Calculated properties

1. Ra<sub>2</sub>MnUO<sub>6</sub> (space group Fm-3m): r2SCAN+U m(Mn) 4.23 Bohr magnetons, m(U) 0.19 Bohr magnetons
2. Sn3SbAs2 (space group Fmm2): r2SCAN+rVV10 Fermi-level density of states 0.29 per eV per atom